Calculated properties

Task: estimate the PBEsol result for Nb<sub>2</sub>Ta<sub>2</sub>SrO<sub>6</sub> (#123).
Answer: N(E) within ~0.4 eV of E<sub>F</sub> 0.256 states/eV per atom

Q: What does vdW-DF give for neutral lanthanum on the magnesium site in La<sub>2</sub>MgGe<sub>2</sub> (#127) (30-atom supercell)?
A: The N(E) within ~0.4 eV of E<sub>F</sub> is 0.505 states/eV per atom.